| crystal | functional | DOS within ~0.2 eV of E_F [states/eV per atom] | average v_F [10⁵ m/s] | Voigt–Reuss–Hill shear modulus [GPa] |
|---|---|---|---|---|
| B2 LaCd | vdW-DF | 1.336 | 3.158 | 20.42 |